PbO2 (Fm-3m): calculated and measured properties

### Lattice constant a
| source | value | notes |
|---|---|---|
| DFT-PBEsol | 5.328 Å | calculated |
| r²SCAN+D3(BJ) | 5.314 Å | calculated |
| DFT-r2SCAN | 5.33 Å | calculated |
| lab | 5.349 Å | fluorite |

### Bulk modulus
| source | value | notes |
|---|---|---|
| DFT-r2SCAN | 162 GPa | calculated |
| r²SCAN+rVV10 | 169 GPa | calculated |
| lab | 181 GPa | CaF2 type |